Relaxed structures from a DFT study of the aqueous cleavage of the Al-O bond of AlCl2(H2O)-OAl(OH)2(H2O) (a cluster model of Al2O3) by acid hydrolysis with H3O⁺; 3 further explicit waters, hydrolysis

They can include metastable forms and fragments. Learned potentials proposed many of the starting structures.

The reactants' complex (2 Al, 2 Cl, 15 H and 9 O atoms, charge +1, singlet), relaxed in B3LYP-D4 in a continuum of water:
28
pbc="F F F"
O -1.297 -0.735 -0.134
Al -0.912 0.644 1.014
O -2.164 1.414 1.952
O -1.161 1.967 -0.361
O 0.895 1.059 0.94
Al 2.392 0.05 0.823
O -0.452 -0.629 2.407
Cl 4.025 1.058 1.792
Cl 2.824 -0.238 -1.285
O -1.62 -0.414 -2.703
O 0.311 1.571 -2.519
O 1.902 -1.439 1.603
O 0.109 -2.912 0.13
H -1.476 -0.582 -1.117
H -2.355 1.052 2.827
H -2.063 2.242 -0.588
H -0.629 1.895 -1.207
H -1.115 -1.292 2.657
H 0.424 -1.101 2.281
H -0.797 -1.613 -0.047
H -0.981 0.315 -2.866
H -2.484 -0.064 -2.97
H 1.035 1.987 0.685
H 0.576 2.301 -3.101
H 1.139 1.137 -2.237
H 2.533 -1.945 2.134
H 0.874 -2.511 0.609
H 0.466 -3.216 -0.719

The products' complex (2 Al, 2 Cl, 15 H and 9 O atoms, charge +1, singlet), relaxed in B3LYP-D4 in a continuum of water:
28
pbc="F F F"
O -1.769 -3.413 0.311
Al -1.002 -1.875 0.318
O 0.776 -2.222 0.559
O -0.926 -1.037 -1.289
O -1.565 -0.626 1.407
Al 1.689 1.052 1.845
O 2.283 -0.184 0.732
Cl 1.612 0.326 3.871
Cl 2.795 2.889 1.674
O -0.017 1.378 1.35
O -2.575 0.897 -1.711
O 1.277 0.273 -1.776
O -0.336 2.358 -1.047
H -2.722 -3.481 0.451
H 1.063 -2.949 1.136
H -1.642 -0.337 -1.493
H -0.047 -0.61 -1.554
H 3.222 -0.424 0.769
H 1.441 -1.435 0.65
H -0.173 1.833 0.459
H -1.847 -0.866 2.301
H -0.692 0.59 1.412
H -2.861 1.005 -2.631
H -1.904 1.603 -1.557
H 1.858 0.073 -2.526
H 1.804 0.122 -0.952
H -0.074 3.276 -1.218
H 0.333 1.784 -1.49

The products' complex (2 Al, 2 Cl, 15 H and 9 O atoms, charge +1, singlet), relaxed in B3LYP-D4 in a continuum of water:
28
pbc="F F F"
O -1.649 -2.543 0.904
Al -0.828 -1.253 -0.005
O 0.979 -1.76 0.507
O 0.02 0.003 -1.219
O -0.811 0.043 1.427
Al 2.684 1.619 0.793
O 1.193 1.611 1.712
Cl 2.91 3.447 -0.364
Cl 4.428 1.379 2.067
O 2.487 0.231 -0.281
O -1.799 1.997 -1.408
O -2.499 -0.499 -0.697
O -0.765 -2.485 -1.542
H -1.786 -2.371 1.844
H 1.092 -2.068 1.42
H -0.456 0.856 -1.364
H 0.973 0.214 -1.014
H 1.06 2.253 2.423
H 1.699 -1.087 0.317
H 3.202 -0.002 -0.891
H -1.619 0.559 1.572
H -0.017 0.681 1.535
H -2.065 2.407 -2.246
H -1.795 2.714 -0.753
H -2.502 0.462 -0.938
H -3.299 -0.684 -0.181
H -0.684 -3.433 -1.346
H -0.151 -2.291 -2.27

The reactants' complex (2 Al, 2 Cl, 15 H and 9 O atoms, charge +1, singlet), relaxed in B3LYP-D4 in a continuum of water:
28
pbc="F F F"
O -0.673 -1.465 -0.129
Al -0.841 0.26 0.703
O -2.45 -0.439 1.536
O -1.841 0.912 -0.792
O 0.711 0.873 -0.063
Al 2.339 -0.06 -0.512
O 0.167 -0.265 2.23
Cl 4.266 -1.34 -1.008
Cl 3.198 1.842 -1.297
O -1.25 1.931 1.616
O 1.339 -1.068 -1.639
O 2.459 -0.476 1.232
O -0.507 0.43 -2.96
H 0.107 -1.469 -0.795
H -2.989 -1.104 1.076
H -2.78 0.682 -0.871
H -1.398 0.738 -1.694
H 1.159 -0.426 1.951
H -0.133 -1.016 2.765
H -0.556 -2.232 0.454
H -0.656 2.22 2.33
H -3.06 0.167 1.989
H 0.685 1.778 -0.403
H -1.466 2.716 1.086
H 1.804 -1.791 -2.084
H 3.123 -1.134 1.48
H -0.964 -0.115 -3.618
H 0.209 -0.148 -2.584
